Simulation summary

According to r2SCAN meta-GGA, P substituting for Co at the coincidence interface of Si-terminated CoSi2(111) with bcc Ta(110) (most stable site, one solute atom per 1.22 nm², matched at 5:8 surface cells, rotated by 24.7°, Ta strained by 0.5% and -1.5%) (remark: an idealized interface, with no sites tried inside the Ta) has a r_min(P–Si) measured from the solute of 2.42 Å, a r_min(P–Ta) measured from the solute of 2.56 Å, a Bader partial charge of the P impurity atom of -1.17 e and a phosphorus solute atomic volume from Voronoi analysis of 15.1 Å3.
At the HSE06 on r2SCAN geometries level, an O atom (of a hydroxyl; neighbours In at 2.20 Å (which has 6 O), In at 2.20 Å (5 O), In at 2.48 Å (4 O); H at 0.967 Å; 0.97 Å from the defect) at interstitial H (charge -1; as a hydroxyl; nearest metals In at 2.5 Å, In at 2.5 Å, Zn at 2.9 Å, In at 2.9 Å and Zn at 3.0 Å) in amorphous InGaZnO_x (In/Ga/Zn molar ratio 2/1/3) (remark: such values missed their lab check; a learned potential made the glass; metals trap two of the electrons, and in HSE06 such forms are almost never as stable as charge +1; includes a lasting rearrangement of the glass) shows a ¹⁷O C_Q of -6.98 MHz and an EFG tensor asymmetry of 0.60.
At the r2SCAN with semicore states level, a Ga atom (bonded to 5 O at 1.86 to 2.20 Å) in amorphous indium gallium oxide with an atomic In:Ga ratio of 1:5 (defect-free, melt-quenched sample 4) (remark: such values missed their lab check; a learned potential made the glass) shows a ⁷¹Ga quadrupole coupling constant (C_Q) of -29.1 MHz.
According to RPBE, Sn substituting for Al at the Σ3 (111)[1-10] symmetric tilt grain boundary in IrAl with the CsCl structure (0.62 nm² per solute atom) (remark: not checked against measurements; the fracture surfaces are metastable) has a ΔW_sep per solute atom (Rice-Wang), solute at the most stable site of either fracture surface, negative for embrittlement of -1.14 eV.
According to LAK on r2SCAN geometries, a Zn atom (neighbours O at 1.95, 1.97, 2.08 and 2.11 Å; nearest metal Zn at 2.77 Å; 2.52 Å from the defect) at an O vacancy holding one H (charge 0; as H on metal; the missing O was bonded to 1 Ga and 3 Zn; nearest metals Zn at 1.5 Å, Ga at 2.0 Å, Zn at 2.5 Å, Ga at 3.1 Å and Zn at 3.1 Å) in amorphous In-Ga-Zn oxide (In:Ga:Zn = 1:3:6) (remark: a learned potential made the glass; this form is never the stable one in HSE06) has a site-projected s spin magnetisation (PAW sphere) of 0.002 electrons, a spin-up minus spin-down p occupancy of the atom's PAW sphere of 0.004 electrons and a spin-up minus spin-down d occupation in the atom's PAW sphere of 0.004 electrons.
According to r2SCAN on HSE06 geometries, a F-for-O substitution neighboring a Sc-for-Mg substitution in MgO (charge +1, spin 1/2, about C2v symmetry, nucleus: O with 5 Mg at 2.04 to 2.13 Å and 1 Sc at 2.20 Å, 2.2 Å from the atom with the most spin, mean of 2 alike) (remark: in a test radical the isotropic part was over 25% off the all-electron value) has a ¹⁷O A_iso of -4.89 MHz and an electron–nuclear dipolar coupling constant T for ¹⁷O (A∥ = A_iso + 2T) of -4.78 MHz.
At the HISS level, substitutional Bi neighboring substitutional Bi in Si (net magnetization 0 μB (q = +2), 1 μB (q = +1)) (remark: one charge is never the lowest (negative U); the pair isn't bound at some charges) shows a mass-weighted lattice relaxation ΔQ between the +2 and +1 charge states of 0.45 amu^½ Å and a max. atomic displacement, +2/+1 of 0.02 Å.
At the RPBE//rev-vdW-DF2 level, the reaction Pt(CH3)2(CO)2* → Pt(CH3)(CO)2* + CH3* on Si-terminated PtSi(011) (axes b < a < c) precovered with 15.8 Si per nm² (slab cell with a surface area of 1.58 nm²) (remark: the barrier may be too high, as the path starts above the reactants' lowest state; the surface itself rearranges; the search may have missed a lower arrangement of the layer) shows a transition-state energy relative to the gas-phase reactant of 0.83 eV and a change in transition-state energy from the clean surface, with both energies relative to the gas of 0.58 eV.
At the r2SCAN+rVV10 level, acetylacetone (enol) adsorbed on bare anatase TiO2(001) (coverage 0.78 per nm², intact) (remark: the real surface's reconstruction is left out; the surface is metastable, as it has a lower form; at best metastable, as a reacted form is lower in r2SCAN+rVV10; a bond of the surface opens) shows a shortest bond length between an O atom of the adsorbate and an Ti atom of the surface of 1.86 Å, a shortest bond length between an C atom of the adsorbate and an O atom of the surface of 1.41 Å, a largest C-O bond length change upon adsorption of 0.152 Å, a largest Δr(C–C) upon adsorption of 0.085 Å and a largest O-H bond length change upon adsorption of -0.047 Å.
According to HSE06 ΔSCF on r2SCAN+rVV10 geometries, a C atom (in C3H9O4Si; bonded to 3 H and Si) of the adsorbed product of the step O-SiHMe(OEt)* + O3 → O-SiMe(OEt)(OOOH)* (earlier: SiHMe(OEt)2 binds at O-H and loses OEt as EtOH) on α-cristobalite SiO2(101) with 4.9 single silanols per nm² (coverage 0.61 per nm²) (remark: its lab check passed, but had no case like this; the product may have lower forms) has a C 1s binding energy (referenced to the vacuum level of the adsorbate-free surface, calibrated to one measured line) of 290.46 eV.
At the r2SCAN meta-GGA level, F segregated at the Σ7 (321)[-111] symmetric tilt grain boundary in fcc Cu (Cu substitutional site, 0.7 Å off the boundary plane, 1 solute/0.96 nm²) (remark: this method missed its lab check) shows a solute segregation energy, referenced to a substitutional site in bulk Cu (negative values favour segregation) of -0.90 eV.
According to HSE06 hybrid DFT, a B-for-Ga substitution neighboring a F-for-N substitution in GaN (charge +1, spin 1/2, about C1 symmetry, nucleus: F with 2 Ga at 1.95 to 1.97 Å, part of the defect, 2.59 Å from the atom with the most spin) (remark: this charge is never the stable one) has an atomic spin population (Voronoi partitioning) of 0.128 electrons, a l = 0 projected spin population in the atom's PAW sphere of 0.013 electrons and a site-projected net spin of p character (PAW sphere) of 0.036 electrons.